Computed values

## monoclinic Na7Ag5Sb4O16 (space group P2, monoclinic)
DFT (r2SCAN) results
remark: doubtful: the cell and its end members may not have kept one structure
mixing energy relative to Ag3SbO4 and Na3SbO4 in the P4122 structure: -11.44 meV per atom